When RuP4 [C2/c] is calculated with r2SCAN meta-GGA, the shear modulus of elasticity is 113 GPa and the modulus of elasticity is 274 GPa.
We ran r2SCAN meta-GGA on FeGaN2 [No. 33] and found that its shear modulus of elasticity is 81 GPa and its modulus of elasticity is 212 GPa.
When Ca6Ti3Ta5N14 [R-3m] is calculated with r2SCAN meta-GGA, the shear modulus of elasticity is 161 GPa and the modulus of elasticity is 389 GPa.
When RhSi2 [No. 225] is calculated with DFT (PBEsol), the shear modulus of elasticity is 23 GPa and the modulus of elasticity is 65 GPa.
We ran r2SCAN meta-GGA on Bi4Nb20O13 [No. 123] and found that its shear modulus of elasticity is 69 GPa and its modulus of elasticity is 183 GPa.
When KNaLiAs [No. 164] is calculated with r2SCAN meta-GGA, the shear modulus of elasticity is 14 GPa and the modulus of elasticity is 34 GPa.
When Ag3VTe4 [No. 215] is calculated with r2SCAN+rVV10, the shear modulus of elasticity is 8 GPa and the modulus of elasticity is 22 GPa.
When Tl2GeS4 [P-1] is calculated with r2SCAN+rVV10, the shear modulus of elasticity is 9 GPa and the modulus of elasticity is 23 GPa.
We ran r2SCAN meta-GGA on MnSi4P5 [No. 1] and found that its shear modulus of elasticity is 90 GPa and its modulus of elasticity is 214 GPa.
When MgZnO2 [No. 156] is calculated with r2SCAN meta-GGA, the shear modulus of elasticity is 46 GPa and the modulus of elasticity is 125 GPa.
When AgInSnSe4 [No. 82] is calculated with r2SCAN+rVV10, the shear modulus of elasticity is 13 GPa and the modulus of elasticity is 34 GPa.
We ran r2SCAN meta-GGA on Zn2GaAsS2 [No. 36] and found that its shear modulus of elasticity is 38 GPa and its modulus of elasticity is 98 GPa.